Compound	Symmetry	Case	Method	Remark	Shortest Co–S separation, defect charge -3 [Å]	Co off-site displacement, q = -3 [Å]
triclinic Ge4Se3S	P-1, No. 2	germanium-site cobalt (CoGe), at the 2i position of the ordered alloy, a site surrounded by 1 S and 2 Se atoms at 2.53 Å on average	r²SCAN+rVV10	this charge state isn't settled	2.41	0.88